With HSE, we obtain for Si on Ga's site near the interface of Si3N4 on the polar faces of Al0.25Ga0.75N (5.8 Å into the Al0.25Ga0.75N from interface 1, the metal face, (0001), of Al0.25Ga0.75N against Si3N4, at a site bonded to 4 N) (remark: one site in one model) a total spin moment in charge state +1 of 0.00 Bohr magnetons, a minimum bond length at the Si atom (Si–N bond), charge state +1 of 1.782 angstrom and an atomic charge of Si in the intrinsic atomic orbital basis, charge state +1 of 1.44 e.

With PBEsol ΔSCF on r2SCAN+rVV10 geometries, we obtain for an F atom (bonded to Ta; accepting an H bond from O; one of 4 alike) of intact adsorbed TaF5 on α-cristobalite SiO2(101) with 2.4 OSiMe3 and 2.4 OH per nm² (coverage 0.61 per nm²) (remark: its lab check passed, but had no case like this; one of several forms of this termination) a F 1s core ionization energy (relative to the vacuum level of the surface with no adsorbate, calibrated using one experimental peak) of 690.57 eV.